{"compound": "polar o-phase (Pca21) Hf₀.₅Zr₀.₅O₂ (101) film with 8 layers of metal ions and vacuum on both sides", "system": "polar axis c, Hf and Zr in alternate planes, with 1 × (O²⁻ added on the positive face and O²⁻ taken off on the negative face) per 37 Å² cell", "method": "HSE06 on r2SCAN+rVV10 geometries", "remark": "not checked against measurements; the bare film is only metastable; it may have no barrier to the lower form; only metastable", "change in ionization potential relative to the bare film (from the bulk VBM, averaged over both surfaces) [eV]": -0.39}